Calculated properties

Compound; Symmetry; Case; Functional; Remark; Result
tetragonal HfO2 (P42/nmc) with Ce on 12.5% of cation sites in a layer-by-layer filling of adjacent cation planes normal to the polar phase's b axis; -; Hf28Ce4O64 supercell, zero stress; DFT-LDA; -; "shortest edge of the pseudocubic cell 5.052 Å; middle edge of the pseudocubic cell 5.058 Å; longest edge of the pseudocubic cell 5.130 Å"
methyl-terminated amorphous SiO2 with residual OH (2.8 Si-CH3 and 1.4 OH per nm²), a model of SiOCH; -; "reaction O-H* + TaCl5 → O-TaCl4* + HCl at a full inhibitor layer of (dimethylamino)trimethylsilane (bound by SiMe3(NMe2) + H* → SiC3H9* + C2H7N; 0.7 per nm²), 1.45 nm² supercell"; r2SCAN+rVV10; "one patch of a glass that a learned potential made; the slab may have a lower form"; "reacting H-Cl distance at the transition state 1.42 Å; reacting Ta-O distance at the transition state 2.04 Å; reacting O-H distance at the transition state 1.42 Å; reacting Ta-Cl distance at the transition state 2.67 Å"
ScAuGe; P63mc; r2SCAN structure; GGA-PBEsol; -; "product ρλ of resistivity and mean free path (constant mean free path, along a) 101 ×10⁻¹⁶ Ω m²; product ρλ of resistivity and mean free path (constant mean free path, along c) 98.0 ×10⁻¹⁶ Ω m²; product ρλ of resistivity and mean free path (constant mean free path, from the conductivity's mean over directions) 99.7 ×10⁻¹⁶ Ω m²"
TiN; -; Pt at the Ti position; GGA-PBEsol; not checked against measurements; "change in formation energy at a hydrostatic volume change of -1.5% 180 meV; change in formation energy at a hydrostatic volume change of +1.5% -177 meV; change in formation energy at -2% biaxial strain in the (001) plane in the most favourable orientation 230 meV; change in formation energy at +2% biaxial strain in the (001) plane in the most favourable orientation -469 meV; change in formation energy at -1% strain under uniaxial stress along [100] in the most favourable orientation 50 meV; change in formation energy at +1% strain under uniaxial stress along [100] in the most favourable orientation -128 meV"
SiMe3Cl adsorbed on a free monolayer of h-BN; -; not dissociated, surface concentration 0.74E14 cm-2; r2SCAN+rVV10; -; "deformation energy of the surface 0.00 eV; deformation energy of the adsorbate 0.00 eV; interaction energy of the deformed adsorbate and surface -0.34 eV; nonlocal dispersion term of the adsorption energy -0.24 eV"
Ti in place of Al in the a-Al2O3 stack between Mo(110) electrodes, with an added 6.2 O/nm²; -; 2.3 Å from the electrode's outermost atomic layer at interface 1, bonded to 5 O, 8.9×10¹³ cm⁻²; HSE; "one site in one model; includes another atom's leaving its site"; "number of Bader electrons that the electrode gains from the defect 0.23; Bader charge of the Ti atom 1.97 e"
BBr + Br⁺ dissociation channel of isolated BBr2⁺; -; -; ωB97M-V//ωB97X-D3(BJ); not checked against measurements; dissociation energy at 0 K 7.32 eV
NH2* → NH* + H* on Ir(211) at a NH precoverage of 9.1 nm⁻²; -; surface cell area 1.09 nm²; harmonic transition-state theory on RPBE//rev-vdW-DF2; the layer rearranges into a higher form than its reference, and a lower one may exist; "log10 of the forward rate constant in s⁻¹ (200 °C) 1.2; log10 of the forward rate constant in s⁻¹ (300 °C) 3.2; log10 of the forward rate constant in s⁻¹ (400 °C) 4.7; log10 of the backward rate constant in s⁻¹ (300 °C, per site at unit coverages) 7.9"
substitutional N on the O site in amorphous In-Zn-O (In:Zn = 1:5); -; O site whose first shell was Zn (2.02, 2.04, 2.05 Å) and In (2.30 Å), electron chemical potential at the CBM, atomic chemical potentials set by ½N2 and ½O2; HISS; "a learned potential made the glass; not checked against measurements, and a related check on crystals missed; one site in one model"; "formation energy (charge +1) 5.53 eV; formation energy (charge -1) 3.64 eV"
amorphous phase of In-Ga-Zn-O with 3:1:2 cation stoichiometry; -; "O atom (neighbours In at 2.14 Å (which has 6 O), In at 2.17 Å (4 O), Zn at 2.20 Å (5 O), In at 2.21 Å (6 O); 3.76 Å from the defect) at an O vacancy holding one H (charge 0; as H on metal; the missing O was bonded to 3 In and 1 Ga; nearest metals In at 2.0 Å, Ga at 2.1 Å, In at 2.2 Å, In at 2.3 Å and Zn at 3.2 Å)"; r²SCAN; "not checked against measurements; a learned potential made the glass; it may ionize in a larger cell; this form is never the stable one in HSE06"; "isotropic ¹⁷O hyperfine coupling -37.3 MHz; principal ¹⁷O hyperfine value (smallest in size) -28.0 MHz; principal ¹⁷O hyperfine value (middle in size) -28.1 MHz; principal ¹⁷O hyperfine value (largest in size) -55.7 MHz"
amorphous phase of In-Ga-Zn-O with 1:1:4 cation stoichiometry; -; "O atom (bonded to 1 Ga and 2 Zn; to 1 Ga and 3 Zn without the defect; 3.00 Å from the defect) at an O vacancy holding one H (charge +1; as H on metal; the missing O was bonded to 1 Ga and 2 Zn; nearest metals Zn at 1.9 Å, Ga at 1.9 Å, Zn at 2.3 Å, Zn at 3.5 Å and In at 3.6 Å)"; r²SCAN; "not checked against measurements; a learned potential made the glass; without the cell's charged background, about 0.2 eV higher per unit of positive charge; with the core hole its sign may differ"; "initial-state O 1s binding-energy shift (relative to its element's mean in the defect-free film) 0.32 eV; initial-state O 1s binding-energy shift (relative to the same atom without the defect) 0.09 eV"
a-Ga-Zn-O (cation ratio Ga:Zn = 1:1); -; "Ga atom (bonded to 5 O; 3.73 Å from the defect) at an O vacancy (charge 0; the missing O was bonded to 1 Ga and 3 Zn; nearest metals Ga at 1.6 Å, Zn at 1.8 Å, Zn at 2.5 Å, Zn at 2.7 Å and Ga at 3.6 Å)"; r²SCAN; "such values missed their lab check; a learned potential made the glass"; "quadrupole coupling C_Q of ⁷¹Ga 13.7 MHz; field-gradient asymmetry η 0.71"
the reaction 1/2 [RhCl(CO)2]2(g) + 2 SiH2I2(g) → RhSi(s) + SiI4(g) + 2 CO(g) + 3/2 H2(g) + HCl(g); -; -; rev-vdW-DF2; this method missed its lab check, putting depositions too far uphill; "electronic reaction energy -0.19 eV; reaction free energy with each gas at 1 bar (200 °C) -2.01 eV; reaction free energy with each gas at 1 bar (300 °C) -2.35 eV; reaction free energy with each gas at 1 bar (400 °C) -2.69 eV"
hexagonal Ru; No. 194; Li solute atom at an Ru lattice site near the I1 SF on (0001); r²SCAN; -; "Bader charge of Li (on the site nearest the fault plane) 0.84 e; distance from Li to its nearest atom (on the site nearest the fault plane) 2.674 Å; Bader charge of Li (far from the fault) 0.83 e; distance from Li to its nearest atom (far from the fault) 2.647 Å; relaxation volume (far from the fault) -1.2 Å³"
wurtzite-structure AlN containing 8.33 at.% zinc and 8.33 at.% titanium relative to total cations; -; (0001) film, +3% biaxial strain, one Al40Zn4Ti4N48 SQS; r2SCAN+rVV10; -; "mean Born effective charge of N (perpendicular to c) -2.61 e; mean Born effective charge of N (along c) -2.87 e"
Si; -; In–C complex (In(Si)–C(i)), charge 0, spin 1/2, about Cs symmetry, nucleus: Si with 1 C at 1.83 Å, 3 Si at 2.33 to 2.48 Å and 1 In at 2.74 Å, 1.83 Å from the atom with the most spin; HSE; "sensitive to the k-mesh; rough, as it's sensitive to the k-mesh; the isotropic part lacks core polarization"; "isotropic ²⁹Si hyperfine coupling a 38.9 MHz; axial ²⁹Si hyperfine coupling b (A∥ = a + 2b) -1.25 MHz"